Calculated properties

Tb2CrN4 (P21/m) by r²SCAN → valence-band separation E_v1 − E_v2 0.43 eV
(NH₄)₂B₁₂H₁₂ (No. 202) by r²SCAN+rVV10 → valence-band separation E_v1 − E_v2 0.00 eV
Rb₃Tb₂TmTe₆ (No. 12) by r²SCAN+rVV10 → valence-band separation E_v1 − E_v2 0.00 eV
K2O2 (Cmce) by r²SCAN → valence-band separation E_v1 − E_v2 0.00 eV
Li₂AlB₅O₁₀ (No. 14) by r²SCAN → valence-band separation E_v1 − E_v2 0.00 eV
Cs₂PdCdH₆ (No. 225) by r²SCAN → valence-band separation E_v1 − E_v2 1.98 eV
CsAg5Te3 (P42/mnm) by r²SCAN+rVV10 → valence-band separation E_v1 − E_v2 0.00 eV
Hf₃O₃N₂ (No. 8) by r²SCAN → valence-band separation E_v1 − E_v2 0.20 eV
SrSnTeO6 (P-31c) by r²SCAN → valence-band separation E_v1 − E_v2 0.00 eV
RbBe₂ScCl₈ (No. 148) by r²SCAN+rVV10 → valence-band separation E_v1 − E_v2 0.11 eV
Li₂TlInCl₆ (No. 148) by r²SCAN+rVV10 → valence-band separation E_v1 − E_v2 0.46 eV
LaMgReO₆ (No. 149) by r²SCAN → valence-band separation E_v1 − E_v2 0.09 eV
BaSrMgF₆ (No. 163) by r²SCAN → valence-band separation E_v1 − E_v2 0.00 eV
Na4ThW4O16 (I41/a) by r²SCAN → valence-band separation E_v1 − E_v2 0.00 eV
CH7N5O3 (P-1) by r²SCAN+rVV10 → valence-band separation E_v1 − E_v2 0.01 eV
C12H12N2S2 (P21/c) by r²SCAN+rVV10 → valence-band separation E_v1 − E_v2 0.00 eV